DFT results

hybrid DFT (HSE06) predicts that InGeSb [Cm] (remark: without LO-TO splitting) has an ω_max(Γ) of 128 1/cm. rVV10 predicts that BiYO3 [R-3, #148] (remark: without LO-TO splitting) has an ω_max(Γ) of 521 1/cm. DFT-PBEsol predicts that ZrPtGa [P63/mmc] (+1.5% uniaxial strain along [11-20], other dimensions held) (remark: without LO-TO splitting) has an ω_max(Γ) of 256 1/cm. PET-OMat-S (machine-learned potential) predicts that Ca2AuSb [P4/mmm, #123] (remark: without LO-TO splitting) has an ω_max(Γ) of 196 1/cm. DFT (r2SCAN) predicts that Sr2In2O2Te3 [C2/m, #12] (remark: without LO-TO splitting) has an ω_max(Γ) of 515 1/cm. PET-OMat-S (machine-learned potential) predicts that YAgSeTe [R-3m, #166] (remark: without LO-TO splitting) has an ω_max(Γ) of 189 1/cm. hybrid DFT (HSE06) gives ordered Mg0.25Cd0.25Hg0.25Zn0.25S [Pm, #6] (remark: without LO-TO splitting) an ω_max(Γ) of 347 1/cm. DFT-PBEsol predicts that Ir2CoNi [C2/m, #12] (-0.75% uniaxial strain along [100]) (remark: without LO-TO splitting) has an ω_max(Γ) of 272 1/cm. HISS gives Y2ZnIn [P4/mmm] (+1.2% uniaxial strain along [001]) (remark: without LO-TO splitting) an ω_max(Γ) of 157 1/cm. DFT (r2SCAN) predicts that Ta3MoCo2 [Fmm2, #42] (remark: without LO-TO splitting) has an ω_max(Γ) of 346 1/cm. DFT (r2SCAN) gives Nb10PbSi [C2/m, #12] (remark: without LO-TO splitting) an ω_max(Γ) of 286 1/cm. DFT (r2SCAN) predicts that In2PbBr2I2 [C2/m, #12] (+1.6% biaxial strain in the (100) plane) (remark: without LO-TO splitting) has an ω_max(Γ) of 113 1/cm. DFT (r2SCAN) gives Th3P4-type Ti3N4 [I-43d] (remark: without LO-TO splitting) an ω_max(Γ) of 744 1/cm. HISS predicts that ramsdellite-type titanium(IV) oxide (at 20 GPa) (remark: without LO-TO splitting) has an ω_max(Γ) of 905 1/cm. Measurements on TiO2 (rutile, P42/mnm) at ambient pressure find a highest zone-centre phonon of 826 cm⁻¹ (single crystal, B2g mode). DFT-PBEsol gives MnCo3 [Pm-3m] (remark: without LO-TO splitting) an ω_max(Γ) of 286 1/cm. DFT-PBEsol gives Mg5ZnO6 [P-3m1, #164] (remark: without LO-TO splitting) an ω_max(Γ) of 671 1/cm.